First-principles data

DD-PBE0 on HSE06 geometries gives a copper–vacancy defect pair (Cu_Zn–V_Zn) in B4 ZnO (charge +1, spin 2, about C1 symmetry, nucleus: Zn with 4 O at 1.94 to 2.01 Å, 4.55 Å from the atom with the most spin) (remark: the ground state is unsure; sensitive to the k-mesh) a ⁶⁷Zn electric quadrupole coupling e²qQ/h of 17.1 MHz and a spin-up minus spin-down electron count in the atom's Voronoi cell of 0.007 electrons.